First-principles data

When the reaction Ru(EtCp)2 → C14H17Ru* + H* (by C-H scission; Ru(EtCp)2 = bis(ethylcyclopentadienyl)ruthenium) at a full inhibitor layer of phenylphosphonic acid (bound by PhPO3H2 → PC6H6O3* + ½ H2; 1.9 per nm²) on bare Ru(0001) surface (lateral cell area: 1.57 nm²) is calculated with r2SCAN+rVV10, the net Bader charge of the reacting Ru atom at the TS is 0.12 e, the net Bader charge of the reacting C atom at the TS is -0.25 e and the net Bader charge of the reacting H atom at the TS is -0.03 e.